Formula & Symmetry & Theory & Result \\
\hline
PdNiSn & P-62m, no. 189 & PBEsol+DMFT & max. long-lived d moment (PM state) 0.065 μB; max. d-shell μ_inst 0.945 μB; mass enhancement factor 1.290 \\
CrCu4 & I4/m, no. 87 & PBEsol+DMFT & max. long-lived d moment (PM state) 3.823 μB; max. d-shell μ_inst 3.987 μB \\